Calculated properties

[r²SCAN+rVV10] F-43m GaP(110) on Pm-3m TlCl(110): work of separation = 0.66 J/m², shortest distance across = 2.43 Å, interface dipole = 1.17 eV
[r²SCAN+rVV10 with HSE06 band edges] AlB2-type YSi₂ (10-10)/CdSnP₂ (100) interface (remark: this method failed a lab check: a barrier's change between two metals on one substrate): electron barrier = 0.30 eV, hole barrier = 0.90 eV
[r2SCAN] Pt_Ni at the B-type NiSi₂(111)/Si(111) interface, incorporated dose: 1.95x10^14 at/cm2 (remark: an idealized interface; this method failed its lab check): electron barrier = 0.66 eV, hole barrier = 0.12 eV
[r²SCAN+rVV10] F-43m ZnTe(110) on F-43m CuI(110): work of separation = 0.70 J/m², shortest distance across = 2.51 Å, interface dipole = 0.01 eV
[a dielectric-dependent hybrid with spin–orbit coupling] LaAlO₃/Ag₀.₅Na₀.₅TaO₃ heterostructure, (001) orientation, at the in-plane lattice constant of LaAlO₃: hole barrier from the first layer into the second = -0.895 eV, calculated first layer's gap = 5.680 eV, calculated second layer's gap = 3.121 eV
[dielectric-dependent PBE0] amorphous Si₀.₇In₀.₃O₁.₈₅–1L-MoS₂ interface (remark: a learned potential made the glass; this method failed its lab check): calculated insulator gap = 6.377 eV
[r²SCAN with HSE06 band edges] TaN/In₂AsP (110) contact (remark: this method failed a lab check: a barrier's change between two contacts on one III–V crystal; this method failed a lab check: a barrier's change between two nitrides or other such compounds on Si or Ge): electron barrier = -0.19 eV, hole barrier = 0.94 eV
[r2SCAN] SiO₂/Si₀.₅Ge₀.₅(001) heterojunction with an interfacial Na interstitial, incorporated dose: 0.81x10^14 at/cm2 (remark: a nearly equal site gives another shift; an idealized interface; this method failed its lab check): segregation energy (from the interior of Si0.5Ge0.5) = -2.18 eV
[r²SCAN+rVV10 with HSE06 band edges] P6222 NbSi2(0001) on F-43m NbFeSb(110) (remark: this method failed a lab check: a barrier's change between two metals on one substrate): electron barrier = 0.02 eV, hole barrier = 1.23 eV
[r²SCAN+rVV10] film of CuGaSe₂ (110) on CeO₂ (110): work of separation = 1.26 J/m², shortest distance across = 1.85 Å, interface dipole = 1.68 eV
[r²SCAN+rVV10] film of YGe (001) on Nb₄N₅ (100): work of separation = 1.81 J/m², shortest distance across = 1.98 Å, contact potential = -1.30 eV
[r²SCAN+rVV10 with HSE06 band edges] BaPdS₂ (110) covered by KAuO₂ (010): valence offset (film less substrate) = -1.11 eV, conduction offset (film less substrate) = 0.59 eV
[r²SCAN with hybrid band edges] amorphous Y₀.₆B₀.₄O₀.₉₁N₀.₃₉–GaN interface (remark: a learned potential made the glass; this method failed a lab check: barrier for electrons): electron barrier = 1.717 eV
[r²SCAN+rVV10] Fm-3m ThN(100) on R-3m B(10-11) (remark: this method failed a lab check: work of separation): work of separation = 3.10 J/m²
[r²SCAN+rVV10] film of InGaAs₂ (100) [zincblende (110)] on CaZn₂As₂ (10-11): work of separation = 0.51 J/m², shortest distance across = 2.47 Å, interface dipole = 0.61 eV
[r²SCAN with hybrid band edges] amorphous Ta₀.₉Be₀.₁O₁.₄₃N₀.₆₁–4H-SiC interface (remark: a learned potential made the glass): hole barrier = 1.00 eV
[r²SCAN+rVV10 with HSE06 band edges] Y₂Si₂O₇ (110) covered by BaAu₂O₄ (101): valence offset (film less substrate) = 0.19 eV, conduction offset (film less substrate) = -3.43 eV
[HSE06] interstitial F at the Si₀.₇₅Ge₀.₂₅/Si(110) interface, incorporated dose: 1.19x10^14 at/cm2 (remark: the alloy is an ordered stand-in): segregation energy (from the interior of Si) = -0.04 eV, segregation energy (from the interior of Si0.75Ge0.25) = -0.01 eV, partition energy (inside Si0.75Ge0.25 less inside Si) = -0.03 eV
[r²SCAN+rVV10] film of AlP (100) on SrBi₂Ta₂O₉ (100): work of separation = 2.95 J/m², shortest distance across = 1.75 Å, interface dipole = 0.86 eV
[r²SCAN+rVV10] film of ScSb (100) on Ba₂ZrO₄ (001) (remark: this method failed a lab check: work of separation): work of separation = 1.11 J/m²
[r²SCAN+rVV10] film of HgI₂ (001) on PbSe (100): work of separation = 0.31 J/m², shortest distance across = 3.87 Å, interface dipole = 0.11 eV
[r2SCAN] amorphous Hf0.5Ti0.5O1.71N0.19 on Ga2AsSb (remark: a learned potential made the glass; this method failed its lab check): insulator density = 6.417 g/cm³, insulator's optical permittivity = 4.848
[HSE06 with spin–orbit coupling] InP0.25As0.75/InAs heterostructure, (001) orientation, at the in-plane lattice constant of InP0.25As0.75: electron barrier from the first layer into the second = -0.115 eV, hole barrier from the first layer into the second = -0.121 eV, calculated first layer's gap = 0.544 eV, calculated second layer's gap = 0.308 eV
[r²SCAN with HSE06 band edges] Mg₂Au/6H-SiC (000-1) contact (remark: this method failed its lab check): electron barrier = 0.63 eV, hole barrier = 2.28 eV